Simulation summary

- SiC (polytype 3C, space group F-43m, dopant Ti, C-site dopant occupancy 6.25%, concentration 3.0×10²¹ cm⁻³), neutral impurities periodically arranged on sites of 3m symmetry, undoped crystal's r2SCAN cell dimensions, no spin-orbit interaction: TASK on r2SCAN geometries (remark: not checked against measurements; the valence band edge is ill-defined) center of gravity of the titanium d level in the conduction band referenced to the valence band maximum 4.26 eV, conduction-band Ti d-level bottom (VBM set to zero) 2.63 eV, top of the Ti d states in the conduction band, measured from the valence band maximum 7.64 eV, occupied fraction of the conduction-band titanium d level 0.0 %, proportion of the titanium d level in the conduction band residing on titanium 41 %
- Fd-3m Ge with [Ti_Ge] = 1.4×10²¹ cm⁻³ (3.12% of lattice sites), periodic dopants in charge state q = 0, undoped lattice parameters from r2SCAN, w/o SOC, CB edge taken as Ec(L): LAK on r2SCAN geometries (remark: not checked against measurements) center of gravity of the titanium d level in the conduction band referenced to the valence band maximum 1.25 eV, conduction-band Ti d-level bottom (VBM set to zero) 0.78 eV, top of the Ti d states in the conduction band, measured from the valence band maximum 1.76 eV, occupied fraction of the conduction-band titanium d level 0.0 %, proportion of the titanium d level in the conduction band residing on titanium 64 %